First-principles data

Crystal; Symmetry; System; Functional; Remark; Integrated p spin density inside the atomic PAW sphere [electrons]
β-Ga2O3; C2/m; Ge on Ga's site next to N on O's site, charge +1, spin 1/2, on the Ga site with 4 O at a mean 1.84 Å and the O site with 3 Ga at a mean 1.87 Å, about C1 symmetry, nucleus: N with 1 Ge at 1.83 Å and 2 Ga at 1.91 to 2.01 Å, part of the defect and with the most spin; HSE06; -; 0.569
alpha-aluminum oxide; R-3c, No. 167; zinc-zinc pair (Zn_Al–Zn_Al), charge 0, spin 1, about Ci symmetry, nucleus: O with 3 Al at 1.85 to 1.93 Å and 1 Zn at 2.10 Å, 2.51 Å from the atom with the most spin, mean of 2 alike; HSE06; HSE06, which gave the structure, may spread the hole too far; 0.063
o-hafnia; Pca2_1, No. 29; nitrogen-nitrogen pair (N_O–N_O), charge +1, spin 1/2, on the O site with 3 Hf at a mean 2.10 Å and the O site with 3 Hf at a mean 2.10 Å, about C1 symmetry, nucleus: O with 4 Hf at 2.14 to 2.25 Å, 3.0 Å from the atom with the most spin; HSE06; the electron may be partly the host's own; 0.005
beta-Si3N4; P63/m; Ag on Si's site, charge -2, spin 1/2, about Cs symmetry, nucleus: N with 2 Si at 1.65 Å and 1 Ag at 2.05 Å, 2.05 Å from the atom with the most spin; HSE06; -; 0.063